Calculations on aluminum on the calcium site ($\mathrm{Al_{Ca}}$) in fluorite calcium fluoride with r2SCAN yield a r$_{min}$(Al–F), charge state q = +1 of 1.75 Å and a distance of the Al atom from the lattice site, charge +1 of 0.07 Å.